- non-crystalline SiO2 of normal mass density from a bond-switching simulation, one H2O molecule, at one cell's bottleneck, centred 2.47 Å from the nearest atom of the undisturbed glass, closest contact H to O 1.75 Å: transition-state theory on r2SCAN+rVV10 (remark: not checked against measurements; the glass is a bond-switching model; a lower path may be missing; uncertain by an order of magnitude or more; a real film may be far more permeable) log10 P at 200 °C for that cell (dilute-gas permeability P in mol/(m·s·Pa)) -14.9, log10 P at 400 °C for that cell (dilute-gas permeability P in mol/(m·s·Pa)) -14.9, log10 P at 900 °C for that cell (dilute-gas permeability P in mol/(m·s·Pa)) -14.7
- a-SiC:H with 42 at.% H (modeled as Si40C44H60), one HCl molecule, at one cell's bottleneck, centred 1.55 Å from the nearest atom of the undisturbed glass, closest contact H to H 1.39 Å: transition-state theory on r2SCAN+rVV10 (remark: not checked against measurements; the glass is a bond-switching model; for the intact gas, which may also react with the glass; uncertain by an order of magnitude or more; a real film may be far more permeable) log10 P at 25 °C for that cell (dilute-gas permeability P in mol/(m·s·Pa)) -39.5, log10 P at 200 °C for that cell (dilute-gas permeability P in mol/(m·s·Pa)) -30.7, log10 P at 400 °C for that cell (dilute-gas permeability P in mol/(m·s·Pa)) -26.2